the P-4m2 phase of Si3Ge with 1.5×10²¹ phosphorus atoms per cubic centimeter filling 4.17% of the silicon lattice positions (ordered alloy, periodic array of neutral dopants, site beside 4 Si, at the undoped r2SCAN lattice, site symmetry -42m, no spin-orbit coupling) was studied in LAK on r2SCAN geometries (remark: not checked against measurements; another form is close in energy, and other methods may prefer it), where its energy of the conduction valley at 0.33 of the way from Γ to Z relative to the band edge (undoped host) equals 0.156 eV and its change on doping in the energy of the conduction valley at 0.33 of the way from Γ to Z relative to the band edge equals -0.065 eV.

Within HSE06 on r2SCAN geometries, Si3Ge (P-4m2) with a substitutional Al concentration of 3.8×10²⁰/cm³ (3.12% of Ge lattice sites) (long-range-ordered alloy, regularly spaced neutral dopants, constrained to the pristine r2SCAN cell, no SO coupling) (remark: not checked against measurements) is found to have an energy of the conduction valley at 0.33 of the way from Γ to Z relative to the band edge (undoped host) of 0.180 eV and a change on doping in the energy of the conduction valley at 0.33 of the way from Γ to Z relative to the band edge of -0.010 eV.

Within TASK on r2SCAN geometries, Si3Ge (P-4m2) with Al on 2.08% of the Ge sites (2.5×10²⁰ cm⁻³) (ordered alloy, periodic array of neutral dopants, at the undoped r2SCAN lattice, no spin-orbit coupling) (remark: not checked against measurements) is found to have an energy of the conduction valley at 0.33 of the way from Γ to Z relative to the band edge (undoped host) of 0.254 eV and a change on doping in the energy of the conduction valley at 0.33 of the way from Γ to Z relative to the band edge of -0.013 eV.

Within LAK on r2SCAN geometries, Si3Ge (P-4m2) with a substitutional Te concentration of 7.5×10²⁰/cm³ (6.25% of Ge lattice sites) (long-range-ordered alloy, regularly spaced neutral dopants, constrained to the pristine r2SCAN cell, no SO coupling) (remark: not checked against measurements) is found to have an energy of the conduction valley at 0.33 of the way from Γ to Z relative to the band edge (undoped host) of 0.156 eV and a change on doping in the energy of the conduction valley at 0.33 of the way from Γ to Z relative to the band edge of 0.136 eV.

Within r2SCAN, Si3Ge (P-4m2) with a substitutional Al concentration of 1.9×10²⁰/cm³ (1.56% of Ge lattice sites) (long-range-ordered alloy, regularly spaced neutral dopants, constrained to the pristine r2SCAN cell, no SO coupling) (remark: not checked against measurements) is found to have an energy of the conduction valley at 0.33 of the way from Γ to Z relative to the band edge (undoped host) of 0.189 eV and a change on doping in the energy of the conduction valley at 0.33 of the way from Γ to Z relative to the band edge of -0.005 eV.

Si3Ge (space group P-4m2) with 12.5% of the Ge atoms replaced by Bi (1.5×10²¹ cm⁻³) (long-range-ordered alloy, regularly spaced neutral dopants, constrained to the pristine r2SCAN cell, no SO coupling) was studied in TASK on r2SCAN geometries (remark: not checked against measurements), where its energy of the conduction valley at 0.33 of the way from Γ to Z relative to the band edge (undoped host) equals 0.254 eV and its change on doping in the energy of the conduction valley at 0.33 of the way from Γ to Z relative to the band edge equals 0.225 eV.

Within LAK on r2SCAN geometries, Si3Ge (P-4m2) with a substitutional Sn concentration of 1.9×10²⁰/cm³ (1.56% of Ge lattice sites) (long-range-ordered alloy, regularly spaced neutral dopants, constrained to the pristine r2SCAN cell, no SO coupling) (remark: not checked against measurements) is found to have an energy of the conduction valley at 0.33 of the way from Γ to Z relative to the band edge (undoped host) of 0.156 eV and a change on doping in the energy of the conduction valley at 0.33 of the way from Γ to Z relative to the band edge of 0.001 eV.

Si3Ge (space group P-4m2) with 12.5% of the Ge atoms replaced by Sn (1.5×10²¹ cm⁻³) (long-range-ordered alloy, regularly spaced neutral dopants, constrained to the pristine r2SCAN cell, no SO coupling) was studied in TASK on r2SCAN geometries (remark: not checked against measurements), where its energy of the conduction valley at 0.33 of the way from Γ to Z relative to the band edge (undoped host) equals 0.254 eV and its change on doping in the energy of the conduction valley at 0.33 of the way from Γ to Z relative to the band edge equals 0.028 eV.

Si3Ge (P-4m2) with a substitutional N concentration of 7.5×10²⁰/cm³ (6.25% of Ge lattice sites) (ordered alloy, periodic array of neutral dopants, at the undoped r2SCAN lattice, site symmetry m, no spin-orbit coupling) was studied in TASK on r2SCAN geometries (remark: not checked against measurements; another form is close in energy, and other methods may prefer it), where its energy of the conduction valley at 0.33 of the way from Γ to Z relative to the band edge (undoped host) equals 0.254 eV and its change on doping in the energy of the conduction valley at 0.33 of the way from Γ to Z relative to the band edge equals -0.063 eV.

Within LAK on r2SCAN geometries, Si3Ge:P (host space group P-4m2, [P] = 3.8×10²⁰ cm⁻³, 3.12% of Ge sites) (long-range-ordered alloy, regularly spaced neutral dopants, constrained to the pristine r2SCAN cell, no SO coupling) (remark: not checked against measurements) is found to have an energy of the conduction valley at 0.33 of the way from Γ to Z relative to the band edge (undoped host) of 0.156 eV and a change on doping in the energy of the conduction valley at 0.33 of the way from Γ to Z relative to the band edge of 0.026 eV.

Within HSE06 on r2SCAN geometries, Si3Ge (P-4m2) with a substitutional C concentration of 7.5×10²⁰/cm³ (2.08% of Si lattice sites) (ordered alloy, periodic array of neutral dopants, site beside 4 Si, at the undoped r2SCAN lattice, site symmetry -42m, no spin-orbit coupling) (remark: not checked against measurements; another form is close in energy, and other methods may prefer it) is found to have an energy of the conduction valley at 0.33 of the way from Γ to Z relative to the band edge (undoped host) of 0.179 eV and a change on doping in the energy of the conduction valley at 0.33 of the way from Γ to Z relative to the band edge of 0.033 eV.

Within r2SCAN, Si3Ge (space group P-4m2) with 12.5% of the Ge atoms replaced by Ga (1.5×10²¹ cm⁻³) (long-range-ordered alloy, regularly spaced neutral dopants, constrained to the pristine r2SCAN cell, no SO coupling) (remark: not checked against measurements) is found to have an energy of the conduction valley at 0.33 of the way from Γ to Z relative to the band edge (undoped host) of 0.189 eV and a change on doping in the energy of the conduction valley at 0.33 of the way from Γ to Z relative to the band edge of -0.024 eV.

Si3Ge (P-4m2) with a substitutional N concentration of 7.5×10²⁰/cm³ (2.08% of Si lattice sites) (ordered alloy, periodic array of neutral dopants, site beside 4 Si, at the undoped r2SCAN lattice, site symmetry m, no spin-orbit coupling) was studied in HSE06 on r2SCAN geometries (remark: not checked against measurements), where its energy of the conduction valley at 0.33 of the way from Γ to Z relative to the band edge (undoped host) equals 0.179 eV.

Within r2SCAN, Si3Ge (P-4m2) with a substitutional In concentration of 2.5×10²⁰/cm³ (0.694% of Si lattice sites) (ordered alloy, periodic array of neutral dopants, site beside 2 Si and 2 Ge, at the undoped r2SCAN lattice, site symmetry mm2, no spin-orbit coupling) (remark: not checked against measurements; another form is close in energy, and other methods may prefer it) is found to have an energy of the conduction valley at 0.33 of the way from Γ to Z relative to the band edge (undoped host) of 0.189 eV and a change on doping in the energy of the conduction valley at 0.33 of the way from Γ to Z relative to the band edge of -0.004 eV.

Si3Ge (space group P-4m2) with 4.17% of the Si atoms replaced by Te (1.5×10²¹ cm⁻³) (ordered alloy, periodic array of neutral dopants, site beside 2 Si and 2 Ge, at the undoped r2SCAN lattice, site symmetry mm2, no spin-orbit coupling) was studied in r2SCAN (remark: not checked against measurements; another form is close in energy, and other methods may prefer it), where its energy of the conduction valley at 0.33 of the way from Γ to Z relative to the band edge (undoped host) equals 0.189 eV and its change on doping in the energy of the conduction valley at 0.33 of the way from Γ to Z relative to the band edge equals -0.181 eV.

Within LAK on r2SCAN geometries, Si3Ge:P (host space group P-4m2, [P] = 1.9×10²⁰ cm⁻³, 1.56% of Ge sites) (long-range-ordered alloy, regularly spaced neutral dopants, constrained to the pristine r2SCAN cell, no SO coupling) (remark: not checked against measurements) is found to have an energy of the conduction valley at 0.33 of the way from Γ to Z relative to the band edge (undoped host) of 0.156 eV and a change on doping in the energy of the conduction valley at 0.33 of the way from Γ to Z relative to the band edge of 0.010 eV.

Within LAK on r2SCAN geometries, Si3Ge (P-4m2) with a substitutional Bi concentration of 7.5×10²⁰/cm³ (2.08% of Si lattice sites) (ordered alloy, periodic array of neutral dopants, site beside 2 Si and 2 Ge, at the undoped r2SCAN lattice, site symmetry mm2, no spin-orbit coupling) (remark: not checked against measurements; another form is close in energy, and other methods may prefer it) is found to have an energy of the conduction valley at 0.33 of the way from Γ to Z relative to the band edge (undoped host) of 0.156 eV and a change on doping in the energy of the conduction valley at 0.33 of the way from Γ to Z relative to the band edge of -0.058 eV.